First-principles data

* C18H26F12HgN2P2S2 in P-1: HSE06 calculated energy band gap 3.76 eV
* Ti3VPd12 in P4/mmm: r²SCAN Ti 3d projected DOS at the Fermi level (states/eV per Ti atom) 0.27, V 3d projected DOS at the Fermi level (states/eV per V atom) 0.94, Pd 4d projected DOS at the Fermi level (states/eV per Pd atom) 0.054
* Mg₄In₃Bi₄ in #71: r2SCAN+rVV10 In 5s projected DOS at the Fermi level (states/eV per In atom) 0.057, In 5p projected DOS at the Fermi level (states/eV per In atom) 0.49, Bi 6s projected DOS at the Fermi level (states/eV per Bi atom) 0.051, Bi 6p projected DOS at the Fermi level (states/eV per Bi atom) 0.27
* K₂MnPO₃F₄ in #14: r2SCAN+U electron DOS mass mde 16 m₀, effective density of states in the conduction band at 300 K 1.6e+21 cm^-3, energy separation to the next conduction band of the same spin 0.15 eV, mh* 8.9 m₀, effective hole mass for density of states calculations 10 m₀, valence band effective density of states Nv at 300 K 8.1e+20 cm^-3
* Li(O₂)₄ in #166: r2SCAN+rVV10 DOS at EF 0.027 per eV per atom
* Y4Sc3Rh2 in C2/m: r²SCAN resistivity × MFP, worst axis 43.8 ×10⁻¹⁶ Ω m², spin polarization of the current -9 %
* C₁₅H₁₀ClFO₃S in #2: r2SCAN+rVV10 distance to the convex hull 278 meV atom⁻¹, atomisation energy per atom 5.15 eV atom⁻¹, mass density 1.68 g/cm³
* YHf2F11 in Ibam: r²SCAN average Y Bader charge 2.47 e, average Hf Bader charge 2.96 e, average F Bader charge -0.76 e
* Mg₁₄InBi in #187: r²SCAN unscreened Drude plasma energy 4.83 eV, minimum unscreened ħω_p over polarizations 4.62 eV, lowest plasmon energy 11.26 eV, plasmonic quality factor −ε1/ε2 at 633 nm 1.8, solar absorptance at zero transmittance 15 %, VLT (10 nm film) 18 %
* C₁₅H₉I₂N in #2: r2SCAN+rVV10 Vzz(N) -8.57 ×10²¹ V/m², N quadrupolar asymmetry parameter ηQ 0.07, abs(CQ) for N 4.24 MHz, highest N NQR frequency 3.25 MHz
* Zr₈C₃N₂ in #12: r²SCAN Vzz(N) -0.49 ×10²¹ V/m², N quadrupolar asymmetry parameter ηQ 0.81, abs(CQ) for N 0.241 MHz, highest N NQR frequency 0.230 MHz
* C₄H₉NO₃ in #19: r2SCAN+rVV10 distance to the convex hull 117 meV atom⁻¹, atomisation energy per atom 4.37 eV atom⁻¹, mass density 1.43 g/cm³